Simulation summary

Compound, Symmetry, System, Theory, Work function [eV]
YSc2Pd3, P4/mmm, "(110) surface, 7.1 Å film", r²SCAN+D3(BJ), 3.47
MnAuZn2(100) surface, "I-4m2, tetragonal", 8.0 Å thick, r2SCAN meta-GGA, 4.33
Ti6Bi2N, -, "(0001) film, about 14 Å thick (on the ordered crystal's own axes)", MGGAC, 4.13
Ta2WMo6, -, "(100) surface slab, about 12 Å thick, orientation given in the ordered crystal's axes, with niobium in place of the outermost molybdenum", DFT (PBEsol), 3.66
Ag7Al(100) surface, "I4/mmm, tetragonal", 8.1 Å thick, r2SCAN meta-GGA, 4.35
tungsten diphosphide(100) surface, "Cmc2_1, orthorhombic", 9.5 Å thick, HSE06 hybrid DFT, 4.85
Cr2ZrS4, -, "(001) surface slab, thickness: approx. 11 Å, indexing: ordered cell", HSE06 hybrid DFT, 4.63
BaRh2Zn(11-20) surface, "R-3m, rhombohedral", 8.8 Å thick, r2SCAN meta-GGA, 3.27
Ni2CuIn2(11-20) surface, "P3m1, trigonal", 4.2 Å thick, DFT-LDA, 4.59
nickel monogermanide(10-10) surface, "P6/mmm, hexagonal", 14.3 Å thick, DFT (PBEsol), 4.71
Ag5Al6(001) surface, "C2/m, monoclinic", 13.3 Å thick, DFT (PBEsol), 4.42
IrNi3Se8, -, 2D slab, r2SCAN meta-GGA, 5.50
MoIr4Cu3Al4(100) surface, "C2, monoclinic", 12.2 Å thick, r2SCAN meta-GGA, 4.73
ZrNbCGe(11-20) surface, "P-3m1, trigonal", 4.9 Å thick, HSE06 hybrid DFT, 3.59
HfTi2O, -, "(100) film, about 9 Å thick (on the ordered crystal's own axes), with Mo for the outermost Ti", DFT (PBEsol), 4.05
V2Pt3Zn(110) surface, "P4/mmm, tetragonal", 7.7 Å thick, SOGGA, 4.82